Formula; Case; Functional; Remark; out-of-plane IR intensity per cell [km/mol]
(NH₂ + H)/AlN(101̄0) at full coverage (one NH₂ atop each surface Al, one H atop each surface N); band of the Al-N stretch of NH2 bonded to Al (one mode per cell) at the reacting site after the step N-H* + SiMe3(NMe2) → N-SiMe3* + HNMe2, A_cell = 0.9 nm²; rev-vdW-DF2; "not checked against measurements; the product may have lower forms"; 19